DFT results

Within DFT (PBE), rocksalt zinc(II) oxide (-1% equibiaxial strain in (111)) is found to have a theoretical smallest direct gap of 1.960 eV. When unstrained ZnO (wurtzite, P63mc) is measured, the band gap is 3.37 eV. Within HSE06@PBE, Ca₄PSbO (space group I4mm, no. 107) (+1.6% equibiaxial strain in (001)) is found to have a theoretical smallest direct gap of 2.241 eV.